Computed values

Calculations on an ultrathin sheet of Ga1 Ge1 Sb1 Se1 [P3m1] (2 layers) with DFT (LDA) yield a hole conductivity effective mass (directional harmonic mean) of 0.186 m_e.
Calculations on Bi2 O6 Se1 [Ccce] with DFT (r2SCAN) (remark: doubtful) yield a hole conductivity effective mass (directional harmonic mean) of 1.635 m_e.
With MGGAC, we obtain for Ga2 Se5 [C2/m] a hole conductivity effective mass (directional harmonic mean) of 0.511 m_e.
With DFT-PBEsol, we obtain for Ba4Cu8Te5Se3 [Pm] a hole conductivity effective mass (directional harmonic mean) of 0.289 m_e and an E_mix (ref. BaCu2Te2 and BaCu2Se2, both Pnma) of 6.504 meV per atom.